Simulation summary

PBE predicts that zinc-blende aluminum antimonide has a ρ_calc of 4.096 g/cc, a mean nearest-neighbor separation of 2.695 Å, a lattice parameter a of 6.225 Å and a mean distance d_avg of the 4 nearest atoms from the Al site of 2.695 Å. When it is measured, the density is 4.26 g/cm³ (cubic, 298 K) and a = 6.136 Å (sphalerite, 298 K).
PBEsol gives InSc3O6 (space group R3) a ρ_calc of 4.829 g/cc, a mean nearest-neighbor separation of 2.067 Å, a lattice parameter a of 5.364 Å, a cell parameter along the c axis of 14.31 Å and a mean distance d_avg of the 6 nearest atoms from the Sc site of 2.125 Å.